According to HSE06 on r²SCAN geometries, an In atom (bonded to 5 O; 3.95 Å from the defect) at interstitial H (charge -1; as H on metal; nearest metals In at 1.9 Å, In at 2.1 Å, In at 2.8 Å, In at 2.8 Å and Zn at 2.9 Å) in InGaZnO4 (amorphous, low density, 4.75 g/cm³) (remark: such values missed their lab check, which had only other elements; a learned potential made the glass; the structure isn't a minimum in HSE06; usually not the lowest form at this charge) has a ¹¹⁵In quadrupole coupling C_Q (eQV_zz/h) of 225 MHz.